Simulation summary

| Compound | System | Method | Remark | ΔH_rxn(298 K) [eV] |
|---|---|---|---|---|
| the reaction 2 Al(CH3CH(CH2)CH3)3(g) + NiCp(NO)(g) → NiAl(s) + AlCp(g) + 6 CH3C(CH2)CH3(g) + 3 H2(g) + NO(g) | - | CCSD(T) with measured sublimation enthalpies and rev-vdW-DF2's formation energy of the solid | - | 4.02 |
| the reaction Rh(hfac)(CO)2(g) + 5/2 H2(g) + 5 O2(g) → Rh(s) + 7 CO2(g) + 6 HF(g) | hfac: hexafluoroacetylacetonate | CCSD(T) with measured sublimation enthalpies | - | -25.99 |
| reaction IrF6(g) + Zn(C2H5)2(g) → Ir(s) + Zn(g) + 2 C2H2(g) + 6 HF(g) | - | ωB97M-V with measured sublimation enthalpies | this method missed its lab check | -1.60 |
| the reaction MoF6(g) + 6 SiH(CH3)3(g) → Mo(s) + 6 SiF(CH3)3(g) + 3 H2(g) | - | ωB97M-V with measured sublimation enthalpies | this method missed its lab check | -9.39 |
| reaction TiCpCl3(g) + 4 SiH2Cl2(g) → TiSi2(s) + CpH(g) + 2 SiCl2(g) + 7 HCl(g) | - | ωB97M-V with measured sublimation enthalpies and rev-vdW-DF2's formation energy of the solid | this method missed its lab check | 8.06 |
| reaction Ni(Me-amd)2(g) + 3 chd(g) → Ni(s) + 3 C6H6(g) + 2 C2H4(g) + 4 HCN(g) + 6 H2(g) | Me-amd: N,N'-dimethylacetamidinate, chd: 1,3-cyclohexadiene | ωB97M-V with measured sublimation enthalpies | this method missed its lab check | 4.59 |
| the reaction Ni(iPr-amd)2(g) + 4 SiH2Cl2(g) → NiSi2(s) + 2 SiCl2(g) + 6 C2H4(g) + 4 HCN(g) + 5 H2(g) + 4 HCl(g) | iPr-amd: N,N'-diisopropylacetamidinate | ωB97M(2) with measured sublimation enthalpies and rev-vdW-DF2's formation energy of the solid | the same calculation in ωB97M-V missed its lab check | 15.00 |
| reaction Mo((CH3)3CN)2(N(CH3)2)2(g) + 2 SiH4(g) → MoSi2(s) + (CH3)3CNH2(g) + CH3C(CH2)CH3(g) + 2 CH3NCH2(g) + 9/2 H2(g) + 1/2 N2(g) | - | ωB97M(2) with measured sublimation enthalpies and rev-vdW-DF2's formation energy of the solid | the same calculation in ωB97M-V missed its lab check | -0.36 |
| reaction Cu(dmap)2(g) → Cu(s) + Hdmap(g) + CH3N(CH3)CH2C(CH3)O(g) | Hdmap: 1-dimethylamino-2-propanol, dmap: 1-dimethylamino-2-propoxide | ωB97M(2) with measured sublimation enthalpies | the same calculation in ωB97M-V missed its lab check | -0.42 |
| net reaction Ni(CH2CHCH2)2 (gas) + 11 AlH(CH3)2 (gas) ⟶ NiAl3 (solid) + 2 Al(CH2CHCH2)(CH3)2 (gas) + 6 Al(CH3)3 (gas) + 11/2 H2 (gas) | - | ωB97M(2) with measured sublimation enthalpies and rev-vdW-DF2's formation energy of the solid | the same calculation in ωB97M-V missed its lab check | -5.81 |
| reaction Ru(hfac)2(CO)2(g) + SiH(CH3)3(g) → Ru(s) + SiH3OC(CF3)(CHC(CF3)(O))(g) + Hhfac(g) + 3/2 C2H4(g) + 2 CO(g) | Hhfac: hexafluoroacetylacetone (enol), hfac: hexafluoroacetylacetonate | ωB97M-V with measured sublimation enthalpies | this method missed its lab check | 3.35 |
| reaction 1/2 [Cu(Me-amd)]2(g) + 7/2 [AlH(CH3)2]2(g) → CuAl2(s) + Al(Me-amd)(CH3)2(g) + 4 Al(CH3)3(g) + 7/2 H2(g) | Me-amd: N,N'-dimethylacetamidinate | CCSD(T) with measured sublimation enthalpies and rev-vdW-DF2's formation energy of the solid | - | 0.08 |
| reaction Ti(CH3CH(CH3)O)4(g) + 9/2 [AlH(CH3)2]2(g) → Al3Ti(s) + 6 AlH2(CH3)(g) + 4 CH3C(CH3)O(g) + 4 CH3CHCH2(g) + 13/2 H2(g) | - | ωB97M-V with measured sublimation enthalpies and rev-vdW-DF2's formation energy of the solid | this method missed its lab check | 16.08 |
| reaction Sc(MeCp)3(g) + SiHCl3(g) → ScSi(s) + 3 cyclo[C(CH2)CHCHCHCH](g) + 1/2 H2(g) + 3 HCl(g) | - | ωB97M-V with measured sublimation enthalpies and rev-vdW-DF2's formation energy of the solid | this method missed its lab check | 7.80 |
| reaction Ti(N(CH3)2)3Cp(g) + 33/8 SiH2Cl2(g) → TiSi(s) + 2 SiHCl3(g) + 3 CH3NCH2(g) + 9/8 SiCl2(g) + 5/2 C2H4(g) + 17/8 H2(g) | - | ωB97M(2) with measured sublimation enthalpies and rev-vdW-DF2's formation energy of the solid | the same calculation in ωB97M-V missed its lab check | 5.29 |
| reaction 5 Ti(CH3)2Cp2(g) + 13 SiH4(g) → Ti5Si3(s) + 10 cyclo[CH(SiH3)CHCHCHCH](g) + 5 C2H4(g) + 16 H2(g) | - | CCSD(T) with measured sublimation enthalpies and rev-vdW-DF2's formation energy of the solid | - | 7.22 |